Computed values

crystal	case	method	remark	result
gaseous Al2(tBu)2(NEtMe)2Cl2	from the crystal with space group P-421c, 4 formula units per primitive cell	rev-vdW-DF2	-	total dipole moment μ_tot 3.76 D; average Al–Cl bond length 2.153 Å; average Al–C bond length 2.002 Å; average Al–N bond length 1.978 Å
gaseous SiH3Cl	-	ωB97X-D3(BJ)	-	μ_tot 1.34 D
gaseous GaMe2	-	PBE0-D3(BJ)	-	molecular dipole 0.60 D; HOMO level -4.92 eV; calculated E_gap (HOMO-LUMO) 3.00 eV; zero-point energy (ZPE) 183.1 kJ mol⁻¹; S° at T = 298 K 323 J/(mol K); harmonic vibrational frequency of the most intense IR band 542 cm⁻¹
gaseous nPrNH2	name: propylamine	ωB97M-V without VV10//ωB97X-D3(BJ)	-	μ_tot 1.40 D; mean static electronic polarizability volume α′ 7.56 Å³
gaseous TaOF3	-	PBE0-D3(BJ)	-	molecular dipole 1.81 D; HOMO level -10.31 eV; calculated E_gap (HOMO-LUMO) 8.76 eV; zero-point energy (ZPE) 25.2 kJ mol⁻¹; S° at T = 298 K 327 J/(mol K); harmonic vibrational frequency of the most intense IR band 699 cm⁻¹
gaseous [Sn(OMe)2]2	-	PBE0-D3(BJ)	-	molecular dipole 0.02 D; HOMO level -6.74 eV; calculated E_gap (HOMO-LUMO) 5.22 eV; zero-point energy (ZPE) 436.8 kJ mol⁻¹; S° at T = 298 K 562 J/(mol K); harmonic vibrational frequency of the most intense IR band 1086 cm⁻¹
gaseous Mg(NiPr2)2	-	PBE0-D3(BJ)	-	molecular dipole 0.00 D; HOMO level -5.32 eV; calculated E_gap (HOMO-LUMO) 4.96 eV; zero-point energy (ZPE) 1014.2 kJ mol⁻¹; S° at T = 298 K 616 J/(mol K); harmonic vibrational frequency of the most intense IR band 1228 cm⁻¹
gaseous Ta(NEt)Cl3	-	PBE0-D3(BJ)	-	molecular dipole 2.01 D; HOMO level -7.92 eV; calculated E_gap (HOMO-LUMO) 5.84 eV; zero-point energy (ZPE) 196.4 kJ mol⁻¹; S° at T = 298 K 445 J/(mol K); harmonic vibrational frequency of the most intense IR band 403 cm⁻¹
gaseous Si(vinyl)Cl3	name: trichloro(vinyl)silane	ωB97M-V without VV10//ωB97X-D3(BJ)	-	μ_tot 2.10 D
gaseous HfCp	name: (cyclopentadienyl)hafnium	ωB97M-V without VV10//ωB97X-D3(BJ)	-	μ_tot 1.32 D
two-atom system of uncharged Ba and Bi in free space	most stable electronic state found, plus sign indicates excess positive charge on the Bi side	scalar-relativistic r2SCAN	-	dipole moment at a separation of 2.6 Å -8.51 D; dipole moment at a separation of 2.8 Å -9.80 D
gaseous ZrCpMe3	-	PBE0-D3(BJ)	-	molecular dipole 1.08 D; HOMO level -7.04 eV; calculated E_gap (HOMO-LUMO) 6.19 eV; zero-point energy (ZPE) 488.2 kJ mol⁻¹; S° at T = 298 K 486 J/(mol K); harmonic vibrational frequency of the most intense IR band 822 cm⁻¹
gaseous SeO	name: selenium monoxide	ωB97M-V without VV10//ωB97X-D3(BJ)	-	μ_tot 2.28 D
two-atom system of uncharged O and Co in free space	most stable electronic state found, plus sign indicates excess positive charge on the Co side	scalar-relativistic r2SCAN	-	dipole moment at a separation of 0.4 Å -0.67 D; dipole moment at a separation of 0.45 Å 0.05 D; dipole moment at a separation of 0.5 Å -0.55 D; dipole moment at a separation of 0.6 Å -1.26 D; dipole moment at a separation of 0.7 Å -1.65 D; dipole moment at a separation of 0.8 Å -1.74 D
gaseous TeCl2	-	PBE0-D3(BJ)	-	molecular dipole 1.80 D; HOMO level -6.65 eV; calculated E_gap (HOMO-LUMO) 3.97 eV; zero-point energy (ZPE) 5.4 kJ mol⁻¹; S° at T = 298 K 304 J/(mol K); harmonic vibrational frequency of the most intense IR band 374 cm⁻¹
gaseous Ga(NH2)	-	PBE0-D3(BJ)	-	molecular dipole 0.69 D; HOMO level -6.70 eV; calculated E_gap (HOMO-LUMO) 5.47 eV; zero-point energy (ZPE) 60.6 kJ mol⁻¹; S° at T = 298 K 252 J/(mol K); harmonic vibrational frequency of the most intense IR band 310 cm⁻¹
gaseous Bi(C7H14NS2)3 (C7H14NS2 has SMILES CCCCN(CC)C(=S)[S-])	from the crystal with space group P-1, 2 formula units per primitive cell	rev-vdW-DF2	-	total dipole moment μ_tot 4.59 D; average Bi–S bond length 2.820 Å
an isolated pair of neutral Ne and Sc atoms	lowest electronic state found, positive if the Sc end is positive	scalar-relativistic r2SCAN	-	dipole moment at a separation of 1.5 Å -1.73 D; dipole moment at a separation of 1.6 Å -1.86 D; dipole moment at a separation of 1.8 Å -2.16 D; dipole moment at a separation of 2 Å -2.39 D; dipole moment at a separation of 2.2 Å -1.75 D; dipole moment at a separation of 2.4 Å -1.52 D
two-atom system of uncharged N and Sc in free space	most stable electronic state found, plus sign indicates excess positive charge on the Sc side	scalar-relativistic r2SCAN	-	dipole moment at a separation of 0.1 Å 2.41 D; dipole moment at a separation of 0.125 Å 4.58 D; dipole moment at a separation of 0.15 Å 4.42 D; dipole moment at a separation of 0.2 Å 3.99 D; dipole moment at a separation of 0.25 Å 3.43 D; dipole moment at a separation of 0.3 Å 2.62 D
gaseous ZnMe(OSiMe3)	name: methyl(trimethylsiloxo)zinc	ωB97M-V without VV10//ωB97X-D3(BJ)	-	μ_tot 1.51 D
two-atom system of uncharged F and Ru in free space	most stable electronic state found, plus sign indicates excess positive charge on the Ru side	scalar-relativistic r2SCAN	-	dipole moment at a separation of 1.1 Å -3.07 D; dipole moment at a separation of 1.2 Å -2.21 D; dipole moment at a separation of 1.3 Å -1.26 D; dipole moment at a separation of 1.4 Å -0.28 D; dipole moment at a separation of 1.5 Å 0.68 D; dipole moment at a separation of 1.6 Å 1.98 D
two-atom system of uncharged P and Br in free space	most stable electronic state found, plus sign indicates excess positive charge on the Br side	scalar-relativistic r2SCAN	-	dipole moment at a separation of 1.8 Å 1.31 D; dipole moment at a separation of 2 Å 0.54 D
gaseous Ru(acac)2(CO)2	acac: acetylacetonate	ωB97X-D3(BJ)	-	μ_tot 2.99 D
gaseous TaH3Cp2	-	PBE0-D3(BJ)	-	magnitude of the electric dipole moment, μ 2.58 D; HOMO energy -6.46 eV; calculated ΔE_HOMO-LUMO 6.19 eV; zero-point energy (ZPE) 507.3 kJ mol⁻¹; standard-state entropy at 298 K 399 J/(mol K)
two-atom system of uncharged Ga and Sb in free space	most stable electronic state found, plus sign indicates excess positive charge on the Sb side	scalar-relativistic r2SCAN	-	dipole moment at a separation of 2.2 Å -0.79 D; dipole moment at a separation of 2.4 Å -1.22 D
gaseous Fe(acnac)3	acnac: 4-methylamino-3-penten-2-onato	PBE0-D3(BJ)	a ground state's spin is unsure	molecular dipole 2.32 D; HOMO level -5.28 eV; calculated E_gap (HOMO-LUMO) 4.19 eV; zero-point energy (ZPE) 1220.2 kJ mol⁻¹; S° at T = 298 K 755 J/(mol K); harmonic vibrational frequency of the most intense IR band 1580 cm⁻¹
gaseous Cu(S2CNMe2)2	from the crystal with space group C2/c, 4 formula units per primitive cell	rev-vdW-DF2	-	total dipole moment μ_tot 0.00 D; lowest harmonic wavenumber 8 cm⁻¹; average Cu–S bond length 2.314 Å
gaseous Rh(allyl)(CO)3	name: (allyl)tricarbonylrhodium	ωB97M-V without VV10//ωB97X-D3(BJ)	-	μ_tot 1.67 D
gaseous MoO(SiH3)(OH)I2	-	ωB97X-D3(BJ)	-	μ_tot 1.66 D
gaseous CBr2I2	name: dibromodiiodomethane	ωB97M-V without VV10//ωB97X-D3(BJ)	-	μ_tot 0.37 D
gaseous 4-MeOC6H4NH2	name: 4-methoxyaniline	ωB97M-V without VV10//ωB97X-D3(BJ)	-	μ_tot 1.62 D; mean static electronic polarizability volume α′ 14.9 Å³
gaseous CuCl	-	PBE0-D3(BJ)	-	magnitude of the electric dipole moment, μ 4.89 D; HOMO energy -7.52 eV; calculated ΔE_HOMO-LUMO 4.52 eV; zero-point energy (ZPE) 2.5 kJ mol⁻¹; standard-state entropy at 298 K 237 J/(mol K)